Computed values

C interstitial at the asymmetric Σ27 (1 -4 1)/(-11 -4 5) grain boundary in bcc W (θ = 35.4°), number 55 of 77 candidate sites, most stable first, ranked by a machine-learned force field, solute areal density 0.78 nm⁻² | PBEsol (remark: not checked against measurements; may depend on the cell's size) | solute segregation energy with respect to the most stable solute site in bulk W (negative for attraction) -0.82 eV